First-principles data

We ran DFT (PBEsol) on a (010)-oriented orthorhombic AlHf3O surface (Cmcm) and found that its work function is 3.62 eV.
We ran r2SCAN meta-GGA on orthorhombic Cu3Ga5Sr2 (Ibam) and found that its formation energy is -0.37 eV per atom.
We ran r2SCAN meta-GGA on cubic Cr4MnS8Zn (F-43m) (temperature: 300) and found that its share of the heat-carrying phonons' scattering that is by four-phonon collisions at 300 K by the Boltzmann equation in r2SCAN is 4.3 % and its free path beyond which half of the heat is carried at 300 K by the Boltzmann equation in r2SCAN is 185.3 nm.
We ran r2SCAN+rVV10 on double perovskite Ba2MoO6Zn and found that its volume is 13.2 Å³ per atom.
When beta-CdIn2Se4 (I-4) is calculated with r2SCAN, of the electrons alone, at long wavelengths, the birefringence is 0.011 and the refractive index is 2.591.
We ran r2SCAN meta-GGA on MgNi4Pt (F-43m) and found that its shear modulus is 82 GPa and its Young's modulus is 214 GPa.
We ran r2SCAN meta-GGA on a (103)-oriented orthorhombic CO2Sc3 surface (Immm) and found that its work function is 1.86 eV.
We ran anisotropic Eliashberg theory in r2SCAN on LaMg11Rh (C2/m) and found that its superconducting temperature by anisotropic Eliashberg theory in r2SCAN, with any correction for spin-orbit coupling is 0.0 K.